Calculated properties

1. tetragonal C$_4$WZr$_4$ (I4/m, #87): HSE12s bulk modulus B 223 GPa
2. hexagonal AlC$_2$Mo$_3$ (P6$_3$/mmc, #194), in the Mo$_3$GaC$_2$ lattice: vdW-DF2 DOS near E$_F$ (about ±0.4 eV) 0.735 states/eV per atom
3. tetragonal Hg$_2$S$_2$SnTe (I4/mmm, #139): DFT-PBEsol DOS near E$_F$ (about ±0.2 eV) 0.288 states/eV per atom
4. orthorhombic C$_2$UV (Pnma, #62), uniaxial strain ∥ [001]: +2.25%: DFT-r2SCAN DOS near E$_F$ (about ±0.4 eV) 0.919 states/eV per atom, energy relative to the unstrained structure 6.556 meV per atom, uniaxial stress (tension positive) 8.048 GPa
5. trigonal NO$_2$Tl (P3$_1$21, #152): optB88-vdW (remark: doubtful) harmonic mean of the directional hole effective masses 4.687 m_e
6. monoclinic F$_{10}$HfIn$_2$Zr (Cm, #8): DFT-PBEsol mean Hf-site bond distance (CN = 6) 2.012 Å
7. monoclinic ordered BiSe$_{1.5}$S$_{0.5}$ (Cm, #8): r²SCAN+D3(BJ) theoretical minimum direct band gap 1.120 eV
8. CsCl-type CoSi: WC volume per atom 10.6 A^3/atom